DFT results

Q: What does vdW-DF2 give for In substituting for Fe in LiLa2FeO6 (space group R-3) (1 in 4) (remark: not the ground state)?
A: The total spin magnetic moment of the cell is 7 μ_B and the largest single-site spin moment (m_max) is 2.284 μ_B.

Task: estimate the r2SCAN+rVV10 result for Sb substituting for S (next to 1 Hf and 2 Zr) in HfZr3S4Se4 (space group P3) (1 in 12).
Answer: total spin magnetic moment of the cell 1 μ_B and largest single-site spin moment (m_max) 0.303 μ_B